Simulation summary

[r2SCAN+rVV10] Mn2In2O7 (Fd-3m), gap: G0W0, wavelength: 589, thickness: 30: calculated Kane energy of the transition across the least direct gap = 0.78 eV
[r2SCAN+rVV10] CuZn2AlS4 (I-42m): calculated Kane energy of the transition across the least direct gap = 1.71 eV